Formula & Symmetry & System & Functional & Remark & Result & experimental value \\
\hline
CH₃CH₂CHCH adsorbed on Si-terminated PtSi(011) (axes b < a < c) & - & - & rev-vdW-DF2 & this method missed its lab check & formation energy (against CH4(g) and H2(g)) 2.59 eV & - \\
bare a-InGaZnO₄ surface & - & Si atom (in Cl5Si2; bonded to 2 Cl and Si, and to O of the surface) of reacted Si2Cl6 (split into Cl5Si2 (on O and Zn) and Cl (on Ga)), adsorbed at a surface density of 0.86 × 10¹⁴ per cm² & r2SCAN+rVV10 & one small patch, and a learned potential made the glass; other products may be lower & shortest bond length Si-Cl 2.03 Å; longest bond length Si-Cl 2.06 Å; bond length Si-Si 2.37 Å; bond length Si-O (to the surface) 1.58 Å; height above the adsorbate-free surface's top heavy atom 0.9 Å & - \\
reactant complex of the gas-phase abstraction Ir(acac)(cod) + H → Ir(CH3C(O)CHC(CH2)O)(cod) + H2 & - & doublet; acac: acetylacetonate, cod: 1,5-cyclooctadiene & ωB97M-V//ωB97X-D3(BJ) & not checked against measurements & enthalpy at 298 K relative to the separated reactants -130.2 kJ/mol & - \\
first transition state in the aqueous cleavage of the Ge-Ge bond of Ge(OH)3-GeH3 (a cluster model of germanium) by F⁻ & - & 3 further explicit waters, etchant at 1 mol/L, associative path; at this point: Ge-F forms & ωB97M-V/SMD//B3LYP-D4 & - & Ge-Ge Wiberg bond order (bond to the leaving group) 0.91; intrinsic atomic orbital charge on the central Ge 1.34 e; intrinsic atomic orbital charge on the leaving Ge 0.26 e; Ge-F Wiberg bond order (forming bond) 0.14 & - \\
gas-phase reaction FeCl₃⁻ → FeCl₂⁻ + Cl & - & - & ωB97M-V//ωB97X-D3(BJ) & not checked against measurements; unsure, as CCSD(T) disagrees & dissociation energy at 0 K 4.33 eV & - \\
a-InGaZnO (In:Ga:Zn = 2:1:2) & - & O atom (neighbours Ga at 1.85 Å (which has 4 O), Zn at 1.93 Å (4 O), Zn at 2.05 Å (4 O), Zn at 2.12 Å (4 O); 3.62 Å from the defect) at an O vacancy holding one H (charge +1; as H on metal; the missing O was bonded to 1 In, 1 Ga and 1 Zn; nearest metals Ga at 1.6 Å, Zn at 2.0 Å, In at 2.4 Å, Zn at 3.5 Å and Zn at 3.7 Å) & r2SCAN ΔSCF & not checked against measurements; a learned potential made the glass; without the cell's charged background, about 0.2 eV higher per unit of positive charge & core-level O 1s binding-energy shift (relative to its element's mean in the defect-free film) 0.88 eV & - \\
O_i in an m-HfO₂(010) stack with Pt(111) electrodes on both sides & - & interface 1, 2.9 Å on the electrode side, density per area 9.4×10¹³ cm⁻² & DFT (r2SCAN) & one site in one model; not checked against measurements & formation energy at the electrode's Fermi level (against O2 molecules) 1.09 eV & - \\
clean Cu(111) & - & reaction HfCp(NMe2)3 → Hf(C5H5)(NMe2)2* + NMe2* (HfCp(NMe2)3 = (cyclopentadienyl)tris(dimethylamido)hafnium) at a full inhibitor layer of benzotriazole (bound by benzotriazole → C6H4N3* + ½ H2; 4.7 per nm²), 1.48 nm² supercell, gas pressure 10 Pa & transition-state theory on rev-vdW-DF2//r2SCAN+rVV10 & not checked against measurements; a surface atom is drawn up, over an unknown barrier; from a constrained structure, not a true saddle; the final products' energy is unknown; with estimated vibrations & log10 of the net rate per site in s⁻¹, ignoring competing reactions (150 °C) -42.3; log10 of the net rate per site in s⁻¹, ignoring competing reactions (250 °C) -35.2; log10 of the net rate per site in s⁻¹, ignoring competing reactions (350 °C) -30.5 & - \\
Si & - & Se on a lattice site, μ_tot(q = +2) = 0 μB, μ_tot(q = +1) = 1 μB & HISS & this method missed its lab check & transition level above valence band (+2/+1) 0.80 eV; transition level below conduction band (+2/+1) 0.62 eV & Si (Fd-3m): defect level below the conduction band 593.3 meV (for Se, double donor, +/2+, isolated, ground state 1s(A1)), defect level below the conduction band 307 meV (for Se, double donor, neutral state D0 (0/+), substitutional) \\
CH_S in free-standing monolayer 1T-SnS₂ & - & - & dielectric-dependent range-separated hybrid r2SCAN & one charge is never the lowest in HSE06 (negative U); such values missed their lab check & transition level above valence band (+1/0) 1.80 eV; transition level below conduction band (+1/0) 1.79 eV; transition level relative to the vacuum level (+1/0) -6.23 eV; transition level above valence band (0/-1) 1.54 eV; transition level below conduction band (0/-1) 2.05 eV; transition level relative to the vacuum level (0/-1) -6.49 eV & - \\
tetragonal (P42/nmc) ZrO₂ doped with 6.25 at.% Ge (cation basis) & - & σ = 0, single SQS configuration, Zr₃₀Ge₂O₆₄ & r2SCAN+rVV10 & this method missed its lab check & mean static permittivity (at fixed strain) 39.3; lowest principal static permittivity (at fixed strain) 19.4; middle principal static permittivity (at fixed strain) 48.3; highest principal static permittivity (at fixed strain) 50.4 & - \\
amorphous InZnO_x (In/Zn = 1/3) & - & O atom (bonded to 1 In and 3 Zn; 3.33 Å from the defect) at an O vacancy (charge 0; the missing O was bonded to 1 In and 3 Zn; nearest metals Zn at 1.7 Å, Zn at 1.8 Å, In at 2.0 Å, Zn at 2.4 Å and In at 3.3 Å) & LAK on r2SCAN geometries & such values missed their lab check; a learned potential made the glass & quadrupole coupling C_Q of ¹⁷O 1.82 MHz & - \\
gas-phase dissociation Ga(allyl)⁻ (rearranged) → Ga⁻ + allyl & - & - & ωB97M-V//ωB97X-D3(BJ) & not checked against measurements; an atom's spin-orbit lowering may be too small; more diffuse functions might bind the anion more; the ion is at best metastable & dissociation energy at 0 K 2.01 eV & - \\
Si segregant at the Ta-terminated Rh(111)/WC-type TaN(0001) coincidence interface & - & 1 solute per 1.00 nm², 16:13 surface unit cell match, twist angle 13.9°, TaN strain 1.5% and 1.5% & RPBE & the same calculation in r2SCAN missed its lab check; an idealized interface, with no sites tried inside the TaN; the conductor would break within itself first & Rice-Wang change in the work of separation per solute atom (negative if embrittling) (solute on the TaN fracture surface) 0.44 eV & - \\
Cl-for-Si substitution at the B20 CoSi(001)//O-terminated α-quartz SiO₂(0001) coincidence interface & - & 1 solute per 1.54 nm², 8:7 surface unit cell match, twist angle 0°, SiO₂ strain 2.9% and 1.8% & RPBE & the same calculation in r2SCAN missed its lab check; an idealized interface, with no sites tried inside the SiO2; the partner has distorted; the host has moments that may be an artifact; the interface was relaxed in a higher electronic state; a lower, rearranged form isn't counted; the conductor would break within itself first; the fracture surfaces are metastable; the bare oxygen-rich face may have a lower form & Rice-Wang change in the work of separation per solute atom (negative if embrittling) (solute on the CoSi fracture surface) -1.71 eV & - \\
wurtzite BeO & P63mc & In on Be's site, charge +1 & r2SCAN + T-matrix & not checked against measurements; the defect's scattering is probably a little low; a weak resonance can come from the cell's size & resonant phonon-scattering frequency 3.5 THz & - \\
ZrPtAl & P-62m & r2SCAN structure & HSE06 + Boltzmann transport with a constant mean free path & not checked against measurements & transverse orbital magnetoresistance Δρ/ρ (averaged over three axes, with field times mean free path at 100 T nm) 1.1 %; transverse orbital magnetoresistance Δρ/ρ (averaged over three axes, with field times mean free path at 1000 T nm) 29 %; longitudinal orbital magnetoresistance Δρ/ρ (averaged over three axes, with field times mean free path at 100 T nm) 0.46 %; longitudinal orbital magnetoresistance Δρ/ρ (averaged over three axes, with field times mean free path at 1000 T nm) 12 % & - \\
monoclinic HfO2 & P21/c & vacancy of Hf, charge -1, spin 1/2, about C1 symmetry, nucleus: Hf with 7 O at 2.05 to 2.24 Å, 5.77 Å from the atom with the most spin & PBEsol on HSE06 geometries & the state is in doubt & net spin on the atom (in its Voronoi cell) 0.001 electrons & - \\
a-InGaZnO (In:Ga:Zn = 2:1:1) & - & O atom (bonded to 2 In and 2 Zn at 1.93 to 2.33 Å), quenched, defect-free, sample ID 1 & DFT (r2SCAN) & such values missed their lab check; a learned potential made the glass; the sign means little, as η is near 1 & quadrupole coupling C_Q of ¹⁷O 2.19 MHz; field-gradient asymmetry η 0.90 & - \\
N-doped 4H-SiC (P6₃mc, 3.0×10²¹ cm⁻³, 6.25% of C sites substituted) & - & r2SCAN cell dimensions of the dopant-free crystal, periodic neutral dopants, k site 4-fold coordinated by Si, local point group 3m, spin-orbit effects excluded & DFT (r2SCAN) & not checked against measurements; another form is close in energy, and other methods may prefer it & Fermi level above the conduction band edge (undoped host with as many electrons in jellium) 0.546 eV & - \\
gas-phase reaction Zr(N(CH3)2)4 + cyclo[NHSiH2NHSiH2] → Zr(cyclo[NSiH2NHSiH2])(N(CH3)2)3 + HN(CH3)2 & - & second reactant: a molecular model of a silazane ring of two Si; surface modeled: silicon nitride & ωB97X-D3(BJ) & - & Zr-N distance (reacting bond in the first reactant) 2.05 Å; Zr-N Mayer bond order (reacting bond in the first reactant) 0.90; Hirshfeld charge on the Zr in the first reactant 0.67 e & - \\
amorphous Al2O3 with 7.2 OH per nm² & - & reaction O-H* + AlMe3 → O-AlMe2* + CH4 (AlMe3 = trimethylaluminium) at a full inhibitor layer of aniline (bound by aniline + OH* → C6H6N* + H2O; 4.5 per nm²), less one molecule per cell,, 1.11 nm² cell & r2SCAN+rVV10 & one patch of a glass that a learned potential made; the slab has a lower form & Bader charge of the reacting O atom at the transition state -1.59 e; Bader charge of the reacting H atom at the transition state 0.37 e; Bader charge of the reacting Al atom at the transition state 2.38 e; Bader charge of the reacting C atom at the transition state -0.64 e & - \\
Ru(0001) slab with an ordered (2×2) overlayer of O adatoms in threefold hcp positions (¼ monolayer) & - & surface Ru atom (bonded to 9 Ru, and to Cl of the adsorbate; 1.2 Å below the adsorbate-free surface's top heavy atom) beside intact adsorbed MoOCl4, adsorbed at a surface density of 0.99 × 10¹⁴ per cm² & RPBE ΔSCF on r2SCAN+rVV10 geometries & its lab check passed, but had no case like this; at best metastable, as a reacted form is lower & core-level Ru 3d5/2 binding energy (from the Fermi level, calibrated to one measured line) 279.68 eV; core-level Ru 3d5/2 binding-energy shift (relative to the substrate's own line) -0.32 eV & - \\
a-Al₂O₃-coated a-InGaZnO₄ & - & Zn atom (bonded to 4 O at 1.91 to 2.21 Å; 3.9 Å from the defect's centre; 1.8 Å into the amorphous InGaZnO4 from the interface) at an O vacancy with added 2 H (charge +4; 1.8 Å into the amorphous InGaZnO4 from the interface) in a stack & HSE06 ΔSCF & atoms' shifts narrowly missed their lab check; one small model of the interface; includes a wider rearrangement of the stack; atoms move off their sites; the passivant doesn't stay bonded at the defect; the defect has rebonded away from its first site & core-level Zn 2p binding-energy shift (relative to the mean line inside the amorphous InGaZnO4 without the defect) 1.18 eV & - \\
Nb2Be17 & R-3m & r2SCAN structure & r2SCAN + Boltzmann transport with a constant mean free path & this method missed its lab check & apparent carrier density from the size of the mean Hall coefficient at 295 K 2.10 ×10²² cm⁻³; Hall mobility at 295 K per nm of mean free path 1.96 cm²/(V s) & - \\
gas-phase reaction TaF3 → TaF2 + F & - & - & PBE0-D3(BJ) & - & Ta-F distance to the leaving ligand in the reactant 1.828 Å; total Wiberg-Mayer bond order to the leaving ligand 0.94; relaxed force constant of the bond that breaks 520 N/m; Bader charge on the leaving ligand in the reactant -0.68 e; electronic dissociation energy to unrelaxed fragments 656 kJ/mol & - \\
neutral Be atom interacting with a neutral Pb atom in vacuum & - & most stable electronic state found, E = 0 for the dissociated atoms & scalar-relativistic CCSD(T) & not checked against measurements; lacks spin-orbit coupling, which matters here & interaction energy (0.8 Å apart) 126.8 eV; interaction energy (0.9 Å apart) 80.79 eV; interaction energy (1 Å apart) 53.01 eV; interaction energy (1.1 Å apart) 35.50 eV; interaction energy (1.2 Å apart) 24.17 eV; interaction energy (1.3 Å apart) 16.61 eV & - \\
amorphous SiO2 with 4.1 OH per nm² & - & C atom (in a molecule with no bond to the surface; bonded to 4 C) of intact adsorbed dicobalt hexacarbonyl tert-butylacetylene, coverage 0.69 per nm² & HSE06 ΔSCF on r2SCAN+rVV10 geometries & its lab check passed, but had no case like this; one small patch, and a learned potential made the glass; the surface is metastable, as it has a lower form & core-level C 1s binding energy (from the vacuum level of the adsorbate-free surface, calibrated to one measured line) 290.32 eV & - \\
Ag₂AlSc & Fm-3m & - & LAK & not checked against measurements & product ρλ of resistivity and mean free path (constant mean free path) 15.2 ×10⁻¹⁶ Ω m² & - \\
RuCp2 on bare Co(0001) & - & undissociated, 1.19 molecules/nm² & r2SCAN+rVV10 & this method missed its lab check; at best metastable, as a reacted form is lower in r2SCAN+rVV10 & adsorption energy (negative if bound) -0.85 eV & - \\
(100) 180° domain wall decorated with an oxygen vacancy in tetragonal BaTiO₃ & - & biaxially clamped to SrTiO₃ along a and b, defect charge state +2, located at (0, 0.5, 0.5) of the paraelectric parent cell, periodic wall area 65 Å² per defect, wall moved without bending & HSE06 on r2SCAN+rVV10 geometries & not checked against measurements; uncorrected for its images' field, which can attract the wall; may not be converged with the cell's length & barrier for the wall to step through the defect (easier direction) 0.354 eV; barrier for the wall to step through the defect (harder direction) 0.390 eV; highest overall climb for the wall to pass the defect (easier direction) 0.459 eV; highest overall climb for the wall to pass the defect (harder direction) 0.460 eV & - \\
COOH(a) → CO(a) + OH(a) at the Si-terminated MoSi₂(112) surface, tetragonal polymorph & - & - & RPBE//rev-vdW-DF2 & - & activation barrier from the adsorbed reactant 0.49 eV & - \\